First-principles data

With vdW-DF-C09, we obtain for Ca3SeSiC2 (Cmmm) (remark: doubtful: the cell and its end members may not have kept one structure) an excess enthalpy over a mechanical mixture of Cmmm Ca3SeC3 and Cmmm Ca3SeSi3 of 299.9 meV/atom.